compound  space group  method  enthalpy of mixing ΔH_mix from the P6/mmm end members SrAg3Ga2 and SrAg3Al2 [meV/atom]
SrAg3AlGa  P63/mmc  r2SCAN+SOC  4.907